Calculated properties

- tetragonal SrIrCoSi$_2$ in I-4m2, no. 119: GGA-PBEsol volume 16.7 Å³/atom
- monoclinic AuSnSbTe$_3$ in P2$_1$/m, no. 11, Bi replacing Te (next to 3 Au, 1 Sb and 2 Sn), substitution level 1/12: HSE substitution energy 0.68 eV
- hexagonal TaNiGa(11-20) surface in P-6m2, no. 187, t$_{film}$ = 8.2 Å: r²SCAN density of states within about 0.2 eV of the Fermi level 0.857 states/eV per atom
- rhombohedral BaAu$_2$In in R-3m, no. 166, La replacing Ba, substitution level 1/8: SG4 (remark: doubtful: it includes the strain energy of another functional's geometry) substitution energy 0.11 eV
- triclinic In$_2$Al$_2$PSb$_3$ in P1, no. 1, Bi replacing Sb (site 2 of 3), substitution level 1/12: GGA-PBEsol substitution energy 0.46 eV
- tetragonal K$_3$FeO$_2$ in P4$_1$2$_1$2, no. 92, S replacing O, substitution level 1/8: HSE calculated widest gap near the Fermi level 2.388 eV, calculated gap between filled and empty levels 2.388 eV, net spin moment of the cell 12 μB, largest spin moment on one atom 2.724 μB
- monoclinic Hg$_2$AlGa$_3$Se$_4$ in Cm, no. 8: r²SCAN volume 27.8 Å³/atom
- WMoSSe3 in Pmc21, sheet, 3 layers: rVV10 calculated band gap 0.78 eV
- Ti5In2Sn in I4/mmm, neutral Sn vacancy, 40-atom cell, from the pure elements: vdW-DF3-opt1 (remark: doubtful: it includes the strain energy of another functional's geometry) formation energy 4.51 eV
- tetragonal MoNi$_2$Al(110) surface in P4/mmm, no. 123, t$_{film}$ = 7.6 Å: MS-B86bl work function 4.42 eV
- orthorhombic Ti$_5$Mo$_3$N$_4$ in Pmm2, no. 25, Nb replacing Mo (site 1 of 3), substitution level 1/6: PET-MAD-S 1.6 (machine-learned potential) substitution energy -0.84 eV
- Ti$_2$MoGe$_2$Si$_4$, (001) slab, ca. 13 Å thick, in the ordered crystal's own setting, outermost Si sites occupied by Pt: HSE density of states within about 0.2 eV of the Fermi level 0.476 states/eV per atom
- Co2Pd2Ni in R3m, (11-20) surface, 6.5 Å film: r²SCAN work function 4.45 eV
- monoclinic InGaTe$_3$ in P2$_1$/c, no. 14: HSE formation energy -0.40 eV/atom
- tetragonal Sr$_2$MgGa$_3$Sn$_4$ in P-4m2, no. 115, neutral vacancy on the Sn sublattice (site 3 of 3), 30-atom simulation cell: HSE (remark: doubtful: a label or description may not fit the structure that was computed) density of states within about 0.4 eV of the Fermi level 0.352 states/eV per atom
- rhombohedral Ca$_2$Pd$_3$Au in R-3m, no. 166, neutral Au on the Pd site, supercell size: 24 atoms, reference: pure elements: PET-OMat-S (machine-learned potential) formation energy -0.06 eV
- Ca2MgO3 in Immm, (001) surface, 14.6 Å film: r²SCAN ionization potential 3.46 eV
- 1T-TiSe2 in P-3m1, Pb substituting for Ti, 1 in 9: r²SCAN+rVV10 density of states within about 0.4 eV of the Fermi level 0.299 states/eV per atom
- monoclinic Bi$_3$AsS$_3$(010) surface in P2$_1$/m, no. 11, t$_{film}$ = 6.2 Å: HSE calculated band gap 0.42 eV
- Pt3Ag2 in P-3m1, (10-11) surface, 9.4 Å film: r²SCAN density of states within about 0.2 eV of the Fermi level 0.775 states/eV per atom
- beta-gallium monosulfide in P6$_3$/mmc, no. 194, Cr replacing Ga, substitution level 1/16: r²SCAN+D3(BJ) net spin moment of the cell 2.998 μB, largest spin moment on one atom 3.156 μB
- monoclinic CrGaSe$_3$ in P2$_1$/m, no. 11, two-dimensional (2D) nanosheet, 2 ML: rVV10 cleavage energy 0.33 J/m2
- Nb6FeSn in Pm-3, Co substituting for Fe, 1 in 4: GGA-PBEsol substitution energy 0.03 eV
- rhombohedral MgCdZn$_2$Te$_4$(11-20) surface in R3m, no. 160, t$_{film}$ = 6.6 Å: PET-OMat-S (machine-learned potential) surface energy 0.24 J/m2